First-principles data

crystal; symmetry; case; theory; remark; result
Hf3Zr2CN4; I4mm; Si_C center, sublattice concentration 1/5; PET-OMat-S (machine-learned potential); -; substitutional energy 3.75 eV
Rb3CrF6; Fm-3m; -; r²SCAN; -; E_f -3.11 eV per atom
Au3Al3Se5S; Cm; -; HISS; doubtful; hole effective mass m_h* harmonically averaged over directions 0.491 m_0
TaVMn2Ir2Al2; P-4m2; neutral Mn-on-V antisite, 32-atom cell, from the pure elements; r²SCAN; doubtful; E_f 0.62 eV
Cd5HgS3Se3; P3m1; Mn_Cd center (site 1 of 5), sublattice concentration 1/15; MACE-MPA-0+D3(BJ) (machine-learned potential); -; substitutional energy 0.07 eV
SrOs2O6(11-20) surface; P-31m; t_film = 10.6 Å; HISS+SOC; doubtful: the cells may differ in a second way, such as a distortion that only some of them made, so their differences needn't come from the stated change; electron affinity (EA) 4.13 eV
MgLa2MnO6; R-3; (11-20) surface, 8.2 Å film; HSE; -; ionisation energy 6.93 eV
MgGeNb2O8; Cm; Sn_Nb center (site 2 of 2), sublattice concentration 1/8; r²SCANh; -; "calculated largest energy gap near the Fermi level 2.352 eV; calculated E_gap (HOMO-LUMO) 2.193 eV; total spin magnetic moment of the cell 1 μB; maximum local spin moment 0.836 μB"